First-principles data

formula, symmetry, case, method, remark, result
heavily doped AlSb (F-43m) with 3.12% substitution of Sb by C ([C] = 5.4×10²⁰ cm⁻³), -, "regular array of uncharged dopant atoms, r2SCAN+rVV10-optimized cell of the undoped host, spin-orbit effects omitted", HSE06 on r2SCAN geometries, not checked against measurements, "dopant scattering potential for holes (rms matrix element times cell volume, between states 0.51 Å⁻¹ apart and 0.21 eV from the band edge) 110 eV Å³"
"amorphous multicomponent oxide with In, Ga and Zn cations in a mole ratio of 10:1:1", -, "In atom (bonded to 6 O at 2.11 to 2.28 Å), defect-free, melt-quenched sample 6", DFT (r2SCAN), "such values missed their lab check, which had only other elements; a learned potential made the glass", quadrupole coupling C_Q of ¹¹⁵In 168 MHz; field-gradient asymmetry η 0.83
periodic bulk crystal of NiCl2, R-3m, etch reaction NiCl2(s) + 2 NH3(g) → Ni(NH2)2(g) + 2 HCl(g), HSE06-D3(BJ)//r2SCAN+rVV10, only r2SCAN+rVV10 has a lab check's verdict; another spin state is close in energy, overall reaction energy per atom removed 4.69 eV
fluorine interstitial close to the amorphous HfO2/amorphous InGa3Zn2O8 interface, -, "5.4 Å inside a-InGa3Zn2O8 from interface 1, coordinated by 1 Ga (q = +1) or 2 Zn (q = -1)", TASK, one site in one model; includes a wider rearrangement of the stack; involves a charge at which the stack's own anions bond to each other; the defect moves or rebonds away from this site; the same calculation in HSE06 missed its lab check, effective correlation energy U (charge 0) -1.89 eV
2H-WS2 (space group P63/mmc) with Ru replacing 4.17% of the W atoms (7.7×10²⁰ cm⁻³), -, "bulk layered host, neutral dopants in periodic supercell geometry, lattice held at undoped r2SCAN+rVV10 values, site sym. mm2, w/o SOC", LAK on r2SCAN+rVV10 geometries, "not checked against measurements; another form is close in energy, and other methods may prefer it; the valence band edge is ill-defined", calculated mean energy of the Ru d level in the gap (above the valence band edge) 1.14 eV; calculated bottom of the Ru d level in the gap (above the valence band edge) 0.920 eV; calculated top of the Ru d level in the gap (above the valence band edge) 1.28 eV; filling of the Ru d level in the gap 0.0 %; share on Ru of the Ru d level in the gap 36 %
interstitial N at the coincidence interface of Si-terminated NiSi2(111) with O-terminated α-quartz SiO2(0001), -, "one solute atom per 0.88 nm², matched at 7:4 surface cells, rotated by 19.1°, SiO2 strained by 2.4% and 2.4%", RPBE, "not checked against measurements; an idealized interface, with no sites tried inside the SiO2; the partner has distorted", segregation energy from an interstitial site in bulk NiSi2 (negative if bound) (most stable site) -2.33 eV
the reaction H2O* + Cl* → HCl* + OH* on Mo(110) precovered with 8.9 Cl per nm², -, 1.12 nm² cell, harmonic transition-state theory on r2SCAN+rVV10//rev-vdW-DF2, "the same calculation in rev-vdW-DF2 missed its lab check on clean surfaces' barriers; the layer rearranges into a higher form than its reference, and a lower one may exist", "log10 of the forward rate constant in s⁻¹ (200 °C, per site at unit coverages) 3.8; log10 of the forward rate constant in s⁻¹ (300 °C, per site at unit coverages) 4.7; log10 of the forward rate constant in s⁻¹ (400 °C, per site at unit coverages) 5.4; log10 of the backward rate constant in s⁻¹ (300 °C, per site at unit coverages) 5.2"
wurtzite gallium(III) nitride, -, "complex of a phosphorus-for-nitrogen substitution and an arsenic-for-nitrogen substitution, charge +1, spin 1/2, about C1 symmetry, nucleus: Ga with 2 N at 1.87 Å, 1 P at 2.23 Å and 1 As at 2.30 Å, 2.3 Å from the atom with the most spin", DD-PBE0 on HSE06 geometries, "the sign means little, as η is near 1", quadrupole coupling eQVzz/h of ⁶⁹Ga 37.9 MHz
diamond cubic Si, Fd-3m, "Se on Si's site next to Te on Si's site, charge +2, atom: Se with 3 Si at 2.40 Å, part of the defect", r2SCAN ΔSCF, "such values missed their lab check, which had only other elements; one k-point can split like atoms by about 0.3 eV", initial-state part of the Se 3d shift (relative to Se on Si's site at charge 0) 0.11 eV
a Ge dangling bond (backed by two Si and one Ge) near the interface of SiO2 on relaxed Si0.5Ge0.5(001), -, "0.5 Å into the Si0.5Ge0.5 from interface 2, total charge 0, reaction: Ge-H + H2O → Ge-OH + H2", HISS, one path at one site in one model; the products have a lower arrangement; not checked against measurements, reverse barrier 1.26 eV; reaction energy (final less initial state) 1.17 eV
the aqueous cleavage of the Si-F bond of Si(OH)3-F by water, -, "no further explicit waters, etchant at 1 mol/L, associative path", PBE0-D3(BJ)/SMD//B3LYP-D4, this method missed its lab check; the change with temperature is unreliable, "log10 of the Eyring rate per bond in s⁻¹ (80 °C, in pure water) -7.3; log10 of the Eyring rate per bond in s⁻¹ (160 °C, in pure water) -4.6"
4H-silicon carbide, -, "gold-for-silicon substitution, 4H polytype, charge 0, spin 3/2, on the hexagonal site of Si, about C3v symmetry, nucleus: Au with 4 C at 2.12 to 2.13 Å, part of the defect and with the most spin", hybrid DFT (HSE06), -, net spin on the atom (in its Voronoi cell) 0.614 electrons; net s spin on the atom (in its PAW sphere) -0.021 electrons; net p spin on the atom (in its PAW sphere) 0.250 electrons; net d spin on the atom (in its PAW sphere) 0.338 electrons